Calculated properties

Mg5SeS2Te2 (space group Imm2) / PET-MAD-S 1.6 (machine-learned potential) / polycrystalline transverse sound velocity 2.362 km/s / Debye temperature Θ_D from the average sound velocity 261.5 K